First-principles data

Formula	Space group	Theory	Magnetic moment per atom [μ_B/atom]
Ti5Tl	R32	r²SCAN	0.0